Calculations on the reaction Ru(tmm)(CO)3 → Ru(tmm)(CO)2* + CO* (Ru(tmm)(CO)3 = tricarbonyl(trimethylenemethane)ruthenium) at a full inhibitor layer of butylsilane (bound by SiH3(nBu) → SiC4H11* + ½ H2; 5.6 per nm²) on bare TiN(100) (1.78 nm² cell) with optB88-vdW//r²SCAN+rVV10 (remark: not checked against measurements; from a constrained structure, not a true saddle) yield an ETS relative to the separated reactants of 5.46 eV and a TS energy on the inhibited surface relative to that on the uninhibited surface, each at its best site of 6.03 eV.

With transition-state theory on r²SCAN+rVV10, we obtain for the reaction Mo(MeCp)(CO)2(NO) → Mo(CO)2(NO)* + MeCp* (Mo(MeCp)(CO)2(NO) = dicarbonyl(methylcyclopentadienyl)(nitrosyl)molybdenum) on amorphous MoO3 with 4.1 OH per nm² (a model of molybdenum's native oxide) (1.46 nm² cell, gas at 10 Pa) (remark: this method missed its lab check on sticking probabilities; a lower path may exist; a structure isn't fully relaxed; one patch of a glass that a learned potential made; the saddle may be that of another motion; with estimated vibrations) a log10 of the pre-exponential factor for the reaction from the adsorbed state in s⁻¹ at 250 °C of 12.0 and a log10 of the first-order rate constant for reaction of the adsorbed species, in s⁻¹, at 250 °C of -10.0.

With transition-state theory on optB88-vdW//r²SCAN+rVV10, we obtain for the reaction Ru(EtCp)2 → C14H17Ru* + H* (by C-H scission; Ru(EtCp)2 = bis(ethylcyclopentadienyl)ruthenium) at a full inhibitor layer of aniline (bound by aniline → C6H6N* + ½ H2; 3.9 per nm²) on clean Cu(100) (supercell area 1.01 nm², p_gas = 10 Pa) (remark: not checked against measurements; with estimated vibrations) a decadic logarithm of the reverse reaction rate constant, k in s⁻¹, at 250 °C of 9.4 and a log10 of the reaction probability per impingement at T = 250 °C of -21.7.

With r²SCAN+rVV10, we obtain for H2 adsorbed on a full inhibitor layer of CF3COOH (bound by CF3COOH + OH* → C2O2F3* + H2O; 3.4 per nm²) on a-SiO2 slab with 4.1 surface OH per nm² (slab cell with a surface area of 1.45 nm²) (remark: this method missed its lab check on layers' densities and losses; one patch of a glass that a learned potential made; the slab has a lower form) a molecular adsorption energy (negative if bound) of -0.10 eV.